First-principles data

Task: estimate the DFT-LDA result for TaNbCN [C2].
Answer: density of states within about 0.4 eV of the Fermi level 0.476 states/eV per atom and energy relative to the Imm2 order -0.270 meV/atom

Q: What does DFT (PBEsol) give for M'-YTaO₄ (+2.4% (001) biaxial strain)?
A: The mean electron mass is 1.69 electron masses.

Q: What does DFT (PBEsol) give for TiTa8AlC6 [P-6m2]?
A: The net moment is 0.03 μB per atom.

Task: estimate the PET-OMat-S (machine-learned potential) result for SiGe [P-6m2] (uniaxially strained by +2% along [11-20]).
Answer: lowest optical phonon at the zone centre (negative if imaginary) 74.68 cm⁻¹

When unstrained BaTiO3 (tetragonal, P4mm) is measured, the smallest direct gap is 3.13 eV (single crystal, 298 K, from k^2 extrapolation, optical absorption edge).
Q: What does HSE06 hybrid DFT give for orthorhombic perovskite BaTiO₃ (uniaxially strained by -2.4% along [100])?
A: The computed smallest direct gap is 4.729 eV.

Q: What does HSE06@PBE give for Mo₄SeTe₇ [P3m1] (uniaxially strained by -1% along [1-100])?
A: The computed smallest direct gap is 1.146 eV.

Task: estimate the EAM (force field) result for Fe₂Pt₂PdNi₃ [Pmm2].
Answer: lowest optical phonon at the zone centre (negative if imaginary) 92.90 cm⁻¹

Q: What does MS2 give for GeSSe [P3m1] (remark: doubtful: it includes the strain energy of another functional's geometry)?
A: The energy of formation is -0.18 eV per atom.